Calculated properties

crystal; symmetry; method; occupied U 5f band centre relative to the VBM [eV]; Te 5s orbital occupancy per atom; occupied Te 5s band centre relative to the VBM [eV]; Te 5p orbital occupancy per atom; occupied Te 5p band centre relative to the VBM [eV]
KAgUTe3; Cmcm; r2SCAN+rVV10; -0.51; 1.7; -10.51; 4.5; -1.96